First-principles data

crystal, case, method, remark, result
"hydroxylated α-cristobalite SiO2(101) (single silanols, 4.9 OH/nm²)", "reaction O-AlMeCl* + H2O2 → O-AlCl(OOH)* + CH4 (co-reactant's ligand exchange; following O-H* + AlMe2Cl → O-AlMeCl* + CH4; the grafted Al is bonded to one O and one OH of the surface), cell area 1.63 nm²", transition-state theory on HSE06-D3(BJ)//r2SCAN+rVV10 with a ωB97M-V cluster correction, r2SCAN+rVV10 missed its lab check on barriers, log10 of the first-order rate constant in s⁻¹ for barrier crossing from the adsorbed state at 300 °C 2.5; log10 of the first-order rate constant in s⁻¹ for barrier crossing from the adsorbed state at 400 °C 3.9
β-Si3N4(0001) with 6.0 F and 6.0 NH per nm², "etch step (*N)SiF3 + HF(g) + HF(g) → *NH + HF(g) + SiF4(g) (HF breaking the last Si-N back bond, with a second HF as the proton's relay; once the site has reacted with 2 HF), 1.50 nm² cell", transition-state theory on r2SCAN+rVV10, this method missed its lab check on barriers, base-10 logarithm of the first-order rate constant in s⁻¹ for reaction of the adsorbed reactant at 25 °C -7.9; base-10 logarithm of the first-order rate constant in s⁻¹ for reaction of the adsorbed reactant at 250 °C 0.0; base-10 logarithm of the first-order rate constant in s⁻¹ for reaction of the adsorbed reactant at 600 °C 4.2
"hydroxylated m-HfO2(-111) (2.3 terminal OH, 2.3 bridging OH and 2.3 H2O per nm²)", "reaction O-H* + InMe3 → O-InMe2* + CH4 (first ligand exchange), 1.31 nm² supercell", transition-state theory on rev-vdW-DF2//r2SCAN+rVV10, r2SCAN+rVV10 missed its lab check on barriers; other bonds change too, "log₁₀ of the first-order rate constant for reaction from the adsorbed state, in s⁻¹, at 100 °C 7.3; log₁₀ of the first-order rate constant for reaction from the adsorbed state, in s⁻¹, at 200 °C 8.6; log₁₀ of the first-order rate constant for reaction from the adsorbed state, in s⁻¹, at 300 °C 9.5; log₁₀ of the first-order rate constant for reaction from the adsorbed state, in s⁻¹, at 400 °C 10.1"
otherwise clean InP(110), "reaction SH* → S* + H* (decomposition of an adsorbed fragment; the group's H moves to a surface P atom that is three or more bonds from its site, and its S atom bonds to a surface In atom that is two bonds from its site) at two bonded surface atoms (In-SH and P-H), 1.47 nm² cell", transition-state theory on HSE06-D3(BJ)//r2SCAN+rVV10, r2SCAN+rVV10 missed its lab check on barriers, common logarithm of the rate constant in s⁻¹ for going from the path's initial state over the barrier at 400 °C 7.4; common logarithm of the rate constant in s⁻¹ for going from the path's initial state over the barrier at 550 °C 8.1; common logarithm of the rate constant in s⁻¹ for going from the path's initial state over the barrier at 700 °C 8.7
"GaAs(110), with one OH on each top Ga and one H on each top As", "reaction O-H* + Ti(NMe2)4 → O-Ti(NMe2)3* + HNMe2 (first ligand exchange), 1.35 nm² cell", transition-state theory on rev-vdW-DF2//r2SCAN+rVV10, r2SCAN+rVV10 missed its lab check on barriers, "log₁₀ of the first-order rate constant for reaction from the adsorbed state, in s⁻¹, at 100 °C 10.2; log₁₀ of the first-order rate constant for reaction from the adsorbed state, in s⁻¹, at 200 °C 10.6; log₁₀ of the first-order rate constant for reaction from the adsorbed state, in s⁻¹, at 300 °C 10.9; log₁₀ of the first-order rate constant for reaction from the adsorbed state, in s⁻¹, at 400 °C 11.1"
dimerized Si0.5Ge0.5(100)-(2×1) with all dimer atoms singly capped by chlorine, "etch step (*Ge)SiCl3 + *Ge-Cl → *Ge + *Ge + SiCl4(g) (SiCl4 leaving, with a neighbour's Cl; once the site has reacted with 2 Cl2), at the Si that starts bonded to Cl at 2.07, Cl at 2.07, Cl at 2.08, Cl at 2.68 and Ge at 2.55 Å, whose 2.55 Å bond breaks, 1.22 nm² cell", transition-state theory on rev-vdW-DF2//r2SCAN+rVV10, r2SCAN+rVV10 missed its lab check on barriers; includes the strain of a crowded layer; one random arrangement of the alloy, log10 of the first-order rate constant (s⁻¹) for crossing the reaction barrier at 25 °C 9.8; log10 of the first-order rate constant (s⁻¹) for crossing the reaction barrier at 250 °C 11.1; log10 of the first-order rate constant (s⁻¹) for crossing the reaction barrier at 600 °C 11.8
clean AlN(10-10), "reaction NH3(g) → NH2* + H* (dissociative adsorption; NH2 goes to the Al atom and H to the N atom) at two top atoms that face each other across a trough (bare Al and bare N), 1.23 nm² cell", transition-state theory on ωB97M-V//r2SCAN+rVV10, r2SCAN+rVV10 missed its lab check on barriers, "log₁₀ of the first-order rate constant for reaction from the adsorbed state, in s⁻¹, at 1100 °C 12.5; log₁₀ of the first-order rate constant for reaction from the adsorbed state, in s⁻¹, at 1350 °C 12.6"
"hydrogen-passivated (2×1) reconstruction of the germanium (001) surface, outside the reaction site", "reaction Ga(C2H5)2* → GaH(C2H5)* + C2H4(g) (β-hydride elimination; the group's β H atom goes to the Ga atom that bore the alkyl) at the two atoms of one dimer (Ge-Ga(C2H5)2 and Ge-H), 2.56 nm² supercell", transition-state theory on RPBE//r2SCAN+rVV10, not checked against measurements, "log k (base 10, s⁻¹), 300 °C 1.3; log k (base 10, s⁻¹), 400 °C 3.0; log k (base 10, s⁻¹), 500 °C 4.3"
clean buckled-dimer Si(100)-p(2×2), "reaction SiCl3* → SiCl2* + Cl* (further dissociation; following Si2Cl6 → SiCl3* + SiCl3*; the grafted Si is bonded to one Si of the surface; SiCl3 = trichlorosilyl), 1.18 nm² supercell", transition-state theory on RPBE//r2SCAN+rVV10, not checked against measurements; the path was followed in a higher electronic state, "log k (base 10, s⁻¹), 100 °C 3.5; log k (base 10, s⁻¹), 200 °C 5.5; log k (base 10, s⁻¹), 300 °C 6.9; log k (base 10, s⁻¹), 400 °C 7.9"
"Si2N2O (amorphous, surface groups per nm²: 1.7 NH2, 3.4 OH, 3.4 NH)", "etch step (*NH)2(*O)SiF + HF(g) + NH3(g) → (*NH)2SiF2 + *OH + NH3(g) (HF breaking the Si-O back bond, with NH3 as the proton's relay), site: Si, initial bonds (Å): F 1.59, O 1.64, N 1.69, N 1.71, bond broken: 1.64 Å, cell area: 1.18 nm²", transition-state theory on r2SCAN+rVV10, "this method missed its lab check on barriers; a proton is already shared or passed in the adsorbed state; its edge-sharing tetrahedra may be unusually reactive; one patch of a glass that a learned potential made; one site of one small amorphous model; the surface is metastable, as it has a lower form", base-10 logarithm of the first-order rate constant in s⁻¹ for reaction of the adsorbed reactant at 25 °C -8.8; base-10 logarithm of the first-order rate constant in s⁻¹ for reaction of the adsorbed reactant at 250 °C 0.0; base-10 logarithm of the first-order rate constant in s⁻¹ for reaction of the adsorbed reactant at 600 °C 4.7
hydroxylated rutile SnO2(110) with 4.7 on-top OH and 4.7 bridging OH per square nanometre, "reaction O-H* + O-SnBr3* → (O)2SnBr2* + HBr (later ligand exchange; following O-H* + SnBr4 → O-SnBr3* + HBr; the grafted Sn is bonded to one O and one OH of the surface), 1.29 nm² supercell", transition-state theory on HSE06-D3(BJ)//r2SCAN+rVV10, r2SCAN+rVV10 missed its lab check on barriers; sensitive to the slab's thickness; the products lie above the transition state, "log k (base 10, s⁻¹), 100 °C -0.8; log k (base 10, s⁻¹), 200 °C 2.2; log k (base 10, s⁻¹), 300 °C 4.2; log k (base 10, s⁻¹), 400 °C 5.7"
hydroxylated α-Al2O3(0001) surface with 15.3 nm⁻² of bridging OH, "reaction O-H* + Ti(C5Me5)(OMe)3 → O-Ti(C5Me5)(OMe)2* + MeOH (first ligand exchange), cell area 1.37 nm²", transition-state theory on rev-vdW-DF2//r2SCAN+rVV10, r2SCAN+rVV10 missed its lab check on barriers, log10 of the first-order rate constant in s⁻¹ for barrier crossing from the adsorbed state at 100 °C -2.9; log10 of the first-order rate constant in s⁻¹ for barrier crossing from the adsorbed state at 200 °C 0.3; log10 of the first-order rate constant in s⁻¹ for barrier crossing from the adsorbed state at 300 °C 2.5; log10 of the first-order rate constant in s⁻¹ for barrier crossing from the adsorbed state at 400 °C 4.0
"OH-covered bixbyite In2O3(111), bridging OH site density 3.4 per nm²", "reaction O-H* + Ti(NMe2)4 → O-Ti(NMe2)3* + HNMe2 (first ligand exchange), 1.78 nm² supercell", transition-state theory on rev-vdW-DF2//r2SCAN+rVV10, r2SCAN+rVV10 missed its lab check on barriers; a barrierless path may exist; a lower path may exist; other bonds change too, "log₁₀ of the first-order rate constant for reaction from the adsorbed state, in s⁻¹, at 100 °C 10.5; log₁₀ of the first-order rate constant for reaction from the adsorbed state, in s⁻¹, at 200 °C 11.0; log₁₀ of the first-order rate constant for reaction from the adsorbed state, in s⁻¹, at 300 °C 11.3; log₁₀ of the first-order rate constant for reaction from the adsorbed state, in s⁻¹, at 400 °C 11.6"
4H-polytype SiC(0001) carrying one H on every surface Si atom, "reaction Si-H* + ZnEt2 → Si-ZnEt* + C2H6 (ligand exchange on a hydrogen-ended surface), cell area 0.98 nm²", transition-state theory on rev-vdW-DF2//r2SCAN+rVV10, not checked against measurements; on the hexagonally stacked one of this polytype's two terraces, log10 of the first-order rate constant in s⁻¹ for barrier crossing from the adsorbed state at 300 °C -1.6; log10 of the first-order rate constant in s⁻¹ for barrier crossing from the adsorbed state at 400 °C 0.6